Calculated properties

At the r²SCAN level, monoclinic K<sub>2</sub>TlGaSe<sub>6</sub> in Cm shows a mean distance from Tl to its 2 nearest neighbours of 3.005 Å and a mean distance from Ga to its 2 nearest neighbours of 2.780 Å.